SrSn3Ti4O12 (Amm2), at 4 GPa | GW (G0W0 from r2SCAN) | theoretical E_gap 2.6 eV
monoclinic C9H9ClO3 (P21), pressure: 1 GPa | HSE06+D3(BJ) | theoretical E_gap 4.2 eV
tetragonal Ga2Ir2Fe2NbZr (P-4m2) | PBEsol+DMFT | theoretical E_gap 0.0 eV
rhombohedral WV4C4N (R-3m), in the Ti4WC4N lattice | hybrid DFT (HSE06) | theoretical E_gap 0.0 eV
In2Si2P3Br3, two-dimensional (2D) nanosheet, in the Al2Si2P3Br3 lattice | hybrid DFT (HSE06) | theoretical E_gap 2.2 eV
monoclinic Bi6Sn3Ce2La (C2/m) | hybrid DFT (HSE06) | theoretical E_gap 0.0 eV
Fe10CoPd (C2/m) | hybrid DFT (HSE06) | theoretical E_gap 0.0 eV
HfTiSe2Te2 (Cm) | MS-PBEl | theoretical E_gap 0.0 eV
C10H6N4O4 (Fmmm) | r2SCAN+D3(BJ)-ATM | theoretical E_gap 2.2 eV
orthorhombic MoTiGe (Pnma) | LAK | theoretical E_gap 0.0 eV
AgCuHgGeTe4 (Ama2) | hybrid DFT (HSE06) | theoretical E_gap 0.0 eV
cubic SnFeRuZr (P-43m) | hybrid DFT (HSE06) | theoretical E_gap 1.1 eV
orthorhombic NaH6PO6 (P212121), pressure: 7.5 GPa | DFT (LDA) | theoretical E_gap 5.8 eV
orthorhombic Al2InSc3N6 (Amm2) | DSH | theoretical E_gap 2.0 eV
tetragonal Ni2PdWGe2 (P4mm), +2.25% shear deformation between [110] and [001] | DFT (LDA) | theoretical E_gap 0.0 eV
monoclinic SnZrPb2O6 (Pm), biaxially strained by +0.75% in the (001) plane | HSE06@PBE | theoretical E_gap 3.6 eV